Simulation summary

Rh3InBi2 (P63/mcm), spin-orbit: if heavy by the Boltzmann equation for a metal (r²SCAN, scaled by Ziman's formula, with PBEsol's spin-orbit correction) → phonon-limited resistivity at 77 K by Ziman's formula in r2SCAN, with any correction for spin-orbit coupling 6.13 μΩ cm